compound  space group  case  method  mean distance to the closest neighbouring atom [Å]  geometric slab thickness excluding atomic radii [Å]  shortest interatomic contact [Å]
(111)-oriented fluorite ceric oxide surface  -  6.2 Å thick layer  PBEsol  2.295  4.579  2.278
(010)-oriented TiMo surface  Cmmm, orthorhombic  14.0 Å thick layer  PBE  2.677  11.66  2.674